Simulation summary

When V2Pb (I4/mmm) is calculated with HSE06, the mean density of states in a window of roughly ±0.2 eV centred on EF is 0.391 states/eV per atom and the ⟨vF⟩ is 4.848 10⁵ m/s. When Ni2PdIn2 (P3m1) (on the lattice of Ni2CuIn2) is calculated with HSE06, the bulk modulus B0 is 138 GPa. We ran MGGAC on carbon disulfide (P42/mnm) and found that its theoretical direct gap Eg,dir is 3.521 eV. When C14H12CoN2O10 (P-1) is calculated with rVV10, the highest spin moment of any atom is 2.591 Bohr magnetons. When SrMgNi2Si2 (P-3m1) is calculated with HSE12, the theoretical bandgap energy is 0.0 eV. We ran LDA on Ru3PtNi2 (P3m1) (remark: doubtful) and found that its magnetocrystalline anisotropy energy (positive for an easy axis) is 0.046 meV per atom and its uniaxial magnetocrystalline anisotropy constant Ku (positive for easy axis) is 0.584 MJ/m³. We ran r²SCAN on gallium vanadate (P2/c) (using the GaTaO4 cell parameters) and found that its median optical excitation energy is 4.415 eV. When Ru3NiAl6 (Amm2) is calculated with PET-OMat-S (machine-learned potential), the ΔHf is -0.6 eV/atom. We ran GGA-PBEsol on Ca3ZrTi2O9 (P-3m1) and found that its ΔHf is -3.2 eV/atom. When urea phase IV (CH4N2O) is calculated with rVV10 (remark: without LO-TO splitting), the highest Γ-point phonon frequency is 3476 1/cm. We ran BEEF-vdW on Pt5Ni3 (R-3m) and found that its volume per atom is 14 Å³/atom. When Ga3NAs2 (P3m1) (on the lattice of Ga3NP2) is calculated with r²SCAN, the mean density of states in a window of roughly ±0.4 eV centred on EF is 0.064 states/eV per atom.